Calculated properties

Task: estimate the PBEsol result for Ca2Mg3CdSb4 [Cm].
Answer: hole effective mass (harmonic mean over directions) 0.186 m_0, VRH shear modulus G 26.46 GPa, Young's modulus (Voigt–Reuss–Hill average) 65.96 GPa, maximum zone-centre phonon frequency ω_max of the modelled cell 269.9 cm⁻¹, E_mix (ref. CaMg2Sb2 and CaCd2Sb2, both P-3m1) -4.658 meV atom⁻¹ and Poisson's ratio (Voigt–Reuss–Hill average) 0.246

Q: What does mTASK give for Al2SnSe [I-42d] (remark: doubtful)?
A: The hole effective mass (harmonic mean over directions) is 0.644 m_0.

Q: What does HLE17 give for Al2S2Te [C2/m]?
A: The hole effective mass (harmonic mean over directions) is 0.424 m_0.

Task: estimate the optB86b-vdW result for In4Al3N7 [R3m].
Answer: hole effective mass (harmonic mean over directions) 0.360 m_0